First-principles data

crystal & case & theory & remark & E_TS − E_min for diffusion (TS: highest point of the easiest path through the glass, min: lowest-energy site) [eV] \\
\hline
a-LaAlO3 & one H2 molecule, at one cell's bottleneck, in a ring of 2 Al, 2 La and 4 O atoms, centred 1.13 Å from the nearest atom of the undisturbed glass, closest contact H to O 1.87 Å & r2SCAN on r2SCAN+rVV10 geometries & not checked against measurements; a learned potential made the glass; bonds of the glass change; for the intact gas, which may also react with the glass; a lower site may be missing & 1.23 \\